First-principles data

crystal, space group, theory, remark, ω_max(Γ) [cm^-1]
Ba2MoO5, I4cm, r2SCAN, without LO-TO splitting, 935
BeGaAlTiO6, Cm, PBEsol, without LO-TO splitting, 862
BaF4O3Ti2, C2/m, r²SCANh, without LO-TO splitting, 835
CuO8Ta3, P2_1/c, r²SCANh, without LO-TO splitting, 924